Calculated properties

According to HSE06 on r²SCAN geometries, an In atom (bonded to 5 O and 1 H; to 6 O without the defect; 2.14 Å from the defect) at an O vacancy holding two H (charge 0; as two H on metals; the missing O was bonded to 3 In and 1 Zn; nearest metals In at 2.1 Å, In at 2.3 Å, Zn at 2.3 Å, In at 2.4 Å and Zn at 2.9 Å) in amorphous form of InGaZnO₄ (remark: such values missed their lab check, which had only other elements; a learned potential made the glass; includes a lasting rearrangement of the glass) has a quadrupole coupling C_Q of ¹¹⁵In of 203 MHz.